First-principles data

With rev-vdW-DF2, we obtain for the band of the In-O stretch of OH bonded to In (one mode per cell) at the reacting site after the step In-O-H* + HfCl4 → In-O-HfCl3* + HCl (earlier: InMe3 binds at O-H and loses Me as CH4, then H2O replaces the grafted group's Me with OH, releasing CH4 (twice)) on (101) surface of α-cristobalite SiO2 with 4.9 Q³ silanols/nm² (cell area 1.6 nm²) (remark: the product may have lower forms) an average length of the bonds undergoing the stretching vibration of 2.014 Å.